Computed values

When the point defect Cu(i) in monoclinic hafnium dioxide (in the q = -1 charge state) is calculated with r²SCAN, the Bader charge of O (mean over 2 atoms 2.8 Å from the defect's centre) is -1.30 e, the Bader charge of O (one atom 2.9 Å from the defect's centre) is -1.36 e, the Bader charge of Hf (one atom 3.0 Å from the defect's centre) is 2.65 e, the Bader charge of O (one atom 3.0 Å from the defect's centre) is -1.36 e, the Bader charge of O (one atom 3.2 Å from the defect's centre) is -1.30 e and the Bader charge of O (one atom 4.3 Å from the defect's centre) is -1.30 e.